First-principles data

formula & case & functional & remark & vacuum work function [eV] \\
\hline
TaS2 & sheet, two layers, turned 180°, S over S & DFT-PBEsol & - & 6.04 \\
NbSSe & sheet, parallel bilayer, Se-on-S stacking & DFT (LDA) & doubtful & 6.07 \\